Q: What does Boltzmann equation in PET-MAD, on a structure that the potential relaxed and DFT didn't give for AlGaMgTe4 [I-4, tetragonal] (temperature: 300)?
A: The mean LTC at room temperature (phonon Boltzmann equation, machine-learned force field) is 5.26 W/mK, the κL along the highest-κL direction (BTE, MLIP, 300 K) is 6.51 W/mK, the phonon thermal conductivity κph in the direction where it is lowest, from the Boltzmann equation with an ML potential at room temperature is 4.64 W/mK, the ratio of maximum to minimum directional lattice thermal conductivity at room temperature from the Boltzmann transport equation with a machine learning interatomic potential is 1.40, the MLIP-BTE average κ_lat at room temperature with no isotope scattering is 5.40 W/mK and the MLIP-BTE average phonon linewidth normalized by frequency at room temperature is 0.88 %.

Q: What does DFT-r2SCAN give for In5MgS8 [R-3m, rhombohedral]?
A: The crystal density is 4.38 g cm⁻³, the signed distance to the hull of all other phases (positive above) is 34 meV per atom, the cohesive energy (E_coh) is 3.53 eV per atom and the density of states at the Fermi level is 0.19 per eV per atom.